{"compound": "Ga2SSi", "space_group": "No. 122", "system": "silicon monovacancy", "method": "r2SCAN with HSE06 band edges", "remark": "further charges may be stable", "zero phonon line (hole capture at charge -1) [eV]": 1.11}
{"compound": "MgTe2O5", "space_group": "Pbcn", "system": "interstitial Mg", "method": "r2SCAN with HSE06 band edges", "remark": "further charges may be stable", "zero phonon line (hole capture at charge +1) [eV]": 1.93}
{"compound": "As2O8Zn3", "space_group": "No. 14", "system": "oxygen interstitial", "method": "r2SCAN with HSE06 band edges", "zero phonon line (hole capture at charge -2) [eV]": 2.62}
{"compound": "BaO11Ti5", "space_group": "No. 14", "system": "substitutional manganese impurity at the titanium site, site 4e at 0.49 0.17 0.07", "method": "r2SCAN with HSE06 band edges", "zero phonon line (hole capture at charge -1) [eV]": 3.03, "relaxation energy (hole capture at charge -1) [eV]": 1.07, "mean phonon energy (hole capture at charge -1) [meV]": 72, "lower bound on the Huang Rhys factor (hole capture at charge -1)": 14.8, "classical barrier to nonradiative capture (hole capture at charge -1) [eV]": 0.90, "emission peak if radiative (hole capture at charge -1) [eV]": 1.96}
{"compound": "sillenite Bi12GeO20", "system": "substitutional tin impurity at the bismuth site", "method": "r2SCAN with HSE06 band edges", "zero phonon line (hole capture at charge -1) [eV]": 1.82}
{"compound": "BO9Tb3W", "space_group": "No. 173", "system": "tungsten interstitial", "method": "r2SCAN with HSE06 band edges", "remark": "further charges may be stable", "zero phonon line (electron capture at charge +5) [eV]": 2.94, "relaxation energy (electron capture at charge +5) [eV]": 1.46, "mean phonon energy (electron capture at charge +5) [meV]": 47, "lower bound on the Huang Rhys factor (electron capture at charge +5)": 31.0, "classical barrier to nonradiative capture (electron capture at charge +5) [eV]": 0.37, "emission peak if radiative (electron capture at charge +5) [eV]": 1.47}
{"compound": "AlBBaF2O3", "space_group": "No. 190", "system": "substitutional lanthanum impurity at the barium site", "method": "r2SCAN with HSE06 band edges", "remark": "further charges may be stable", "zero phonon line (hole capture at charge -1) [eV]": 7.08, "relaxation energy (hole capture at charge -1) [eV]": 1.70, "mean phonon energy (hole capture at charge -1) [meV]": 82, "classical barrier to nonradiative capture (hole capture at charge -1) [eV]": 4.25, "emission peak if radiative (hole capture at charge -1) [eV]": 5.38, "emission width at 300 K (hole capture at charge -1) [eV]": 0.92}
{"compound": "AsFSrZn", "space_group": "No. 129", "system": "substitutional cobalt impurity at the zinc site", "method": "r2SCAN with HSE06 band edges", "zero phonon line (hole capture at charge -1) [eV]": 0.89, "classical barrier to nonradiative capture (hole capture at charge -1) [eV]": 0.31, "emission peak if radiative (hole capture at charge -1) [eV]": 0.60}
{"compound": "Sc6WO12", "space_group": "R-3", "system": "W on Sc's site", "method": "r2SCAN with HSE06 band edges", "zero phonon line (hole capture at charge +2) [eV]": 3.48, "relaxation energy (hole capture at charge +2) [eV]": 0.91, "mean phonon energy (hole capture at charge +2) [meV]": 78, "lower bound on the Huang Rhys factor (hole capture at charge +2)": 11.7, "classical barrier to nonradiative capture (hole capture at charge +2) [eV]": 1.81, "emission peak if radiative (hole capture at charge +2) [eV]": 2.57}
{"compound": "Mg2ZnO3", "space_group": "Cmc21", "system": "V on Mg's site", "method": "r2SCAN with HSE06 band edges", "remark": "further charges may be stable", "zero phonon line (electron capture at charge +2) [eV]": 2.19, "relaxation energy (electron capture at charge +2) [eV]": 1.12, "mean phonon energy (electron capture at charge +2) [meV]": 80, "lower bound on the Huang Rhys factor (electron capture at charge +2)": 14.0, "classical barrier to nonradiative capture (electron capture at charge +2) [eV]": 0.25, "emission peak if radiative (electron capture at charge +2) [eV]": 1.06}
{"compound": "AgBiF4", "space_group": "P4/mmm", "system": "V on Bi's site", "method": "r2SCAN with HSE06 band edges", "remark": "further charges may be stable", "zero phonon line (hole capture at charge 0) [eV]": 2.22}
{"compound": "diamond cubic Si", "space_group": "Fd-3m", "system": "interstitial Mn", "method": "HSE06", "zero phonon line (electron capture at charge +2) [eV]": 0.75, "relaxation energy (electron capture at charge +2) [eV]": 0.08, "mean phonon energy (electron capture at charge +2) [meV]": 38, "emission peak if radiative (electron capture at charge +2) [eV]": 0.66, "emission width at 300 K (electron capture at charge +2) [eV]": 0.17}
{"compound": "InO6RhSr3", "space_group": "No. 167", "system": "substitutional iron impurity at the rhodium site", "method": "r2SCAN with HSE06 band edges", "zero phonon line (hole capture at charge -1) [eV]": 2.72, "relaxation energy (hole capture at charge -1) [eV]": 0.80, "mean phonon energy (hole capture at charge -1) [meV]": 58, "lower bound on the Huang Rhys factor (hole capture at charge -1)": 13.7, "classical barrier to nonradiative capture (hole capture at charge -1) [eV]": 1.16, "emission peak if radiative (hole capture at charge -1) [eV]": 1.92}
{"compound": "NbO3Rb", "space_group": "No. 99", "system": "substitutional nitrogen impurity at the oxygen site, site 2c at 0.5 0 0.6", "method": "r2SCAN with HSE06 band edges", "zero phonon line (hole capture at charge -1) [eV]": 1.55}
{"compound": "RbCu2VS4", "space_group": "Ama2", "system": "Dy on Cu's site, site 4b at 0.25 0.4 0.25", "method": "r2SCAN with HSE06 band edges", "remark": "further charges may be stable", "zero phonon line (hole capture at charge 0) [eV]": 1.18, "relaxation energy (hole capture at charge 0) [eV]": 0.31, "mean phonon energy (hole capture at charge 0) [meV]": 30, "emission peak if radiative (hole capture at charge 0) [eV]": 0.87, "emission width at 300 K (hole capture at charge 0) [eV]": 0.31}
{"compound": "scheelite-type O4VY", "system": "vanadium interstitial", "method": "r2SCAN with HSE06 band edges", "zero phonon line (hole capture at charge +2) [eV]": 2.27, "relaxation energy (hole capture at charge +2) [eV]": 0.75, "mean phonon energy (hole capture at charge +2) [meV]": 66, "lower bound on the Huang Rhys factor (hole capture at charge +2)": 11.3, "classical barrier to nonradiative capture (hole capture at charge +2) [eV]": 0.77, "emission peak if radiative (hole capture at charge +2) [eV]": 1.52}
{"compound": "MoTeO6", "space_group": "R-3", "system": "Tb on Mo's site", "method": "r2SCAN with HSE06 band edges", "zero phonon line (electron capture at charge +2) [eV]": 1.54, "relaxation energy (electron capture at charge +2) [eV]": 1.12, "mean phonon energy (electron capture at charge +2) [meV]": 57, "classical barrier to nonradiative capture (electron capture at charge +2) [eV]": 0.04}
{"compound": "GaLa2N3", "space_group": "No. 15", "system": "nitrogen-on-gallium antisite", "method": "r2SCAN with HSE06 band edges", "remark": "further charges may be stable", "zero phonon line (hole capture at charge -1) [eV]": 1.34}
{"compound": "BaHf(PO4)2", "space_group": "C2/m", "system": "interstitial O", "method": "r2SCAN with HSE06 band edges", "remark": "further charges may be stable", "zero phonon line (electron capture at charge -1) [eV]": 3.47}
{"compound": "Sr2BiScO6", "space_group": "P21/c", "system": "Bi on Sc's site", "method": "r2SCAN with HSE06 band edges", "remark": "further charges may be stable", "zero phonon line (hole capture at charge 0) [eV]": 2.21, "relaxation energy (hole capture at charge 0) [eV]": 0.57, "mean phonon energy (hole capture at charge 0) [meV]": 71, "emission peak if radiative (hole capture at charge 0) [eV]": 1.64, "emission width at 300 K (hole capture at charge 0) [eV]": 0.51}
{"compound": "Li3AlN2", "space_group": "Ia-3", "system": "C on N's site, site 24d at 0.22 0 0.25", "method": "r2SCAN with HSE06 band edges", "zero phonon line (electron capture at charge 0) [eV]": 2.08}
{"compound": "BaO6Ta2", "space_group": "No. 162", "system": "oxygen interstitial", "method": "r2SCAN with HSE06 band edges", "remark": "further charges may be stable", "zero phonon line (electron capture at charge 0) [eV]": 3.15}
{"compound": "ZnSnF6", "space_group": "R-3", "system": "Sb on Sn's site", "method": "r2SCAN with HSE06 band edges", "remark": "further charges may be stable", "zero phonon line (hole capture at charge -1) [eV]": 5.04}
{"compound": "monoclinic AlNbO4", "space_group": "No. 12", "system": "niobium-on-aluminum antisite", "method": "r2SCAN with HSE06 band edges", "zero phonon line (hole capture at charge +1) [eV]": 3.51, "relaxation energy (hole capture at charge +1) [eV]": 0.45, "mean phonon energy (hole capture at charge +1) [meV]": 90, "emission peak if radiative (hole capture at charge +1) [eV]": 3.05, "emission width at 300 K (hole capture at charge +1) [eV]": 0.49}